{"formula": "clean Ta(110)", "case": "surface Ta atom (bonded to H and 10 Ta, and to B of the adsorbate; level with the adsorbate-free surface's top heavy atom; one of 2 alike) beside reacted B2H6 (split into 2 × BH2 (on Ta) and 2 × H (on Ta)), coverage 0.81 per nm²", "xc": "r2SCAN+rVV10", "remark": "other products may be lower", "r(Ta-H) [Å]": 2.03, "shortest Ta-Ta bond distance [Å]": 2.80, "longest Ta–Ta bond length [Å]": 3.36, "surface–adsorbate Ta–B bond length [Å]": 2.46}